Simulation summary

- amorphous SiO2 with a methylated surface, used as a model of SiOCH, having 2.8 Si-CH3 and 1.4 OH per square nanometer, tetrakis(dimethylamido)titanium adsorbed, 1.45 nm² cell, gas at 10 Pa: transition-state theory on ωB97M-V//r²SCAN+rVV10 (remark: not checked against measurements; one patch of a glass that a learned potential made; the slab may have a lower form) log10 of the fractional coverage of physisorbed or chemisorbed intact molecules in equilibrium with the gas at 250 °C, not counting reactions -7.0
- low-density amorphous InGaZnO4 (5.24 g/cm³), O atom (of a hydroxyl; neighbours Zn at 2.12 Å (which has 4 O), In at 2.29 Å (5 O), In at 2.60 Å (6 O); H at 0.986 Å; 0.99 Å from the defect) at interstitial H (charge +1; as a hydroxyl; nearest metals Zn at 2.6 Å, Zn at 2.6 Å, In at 2.8 Å, In at 2.9 Å and Ga at 3.2 Å): HSE06 ΔSCF on r²SCAN geometries (remark: a learned potential made the glass; without the cell's charged background, about 0.2 eV higher per unit of positive charge) O 1s core-level binding energy shift relative to the O average in the defect-free film 0.45 eV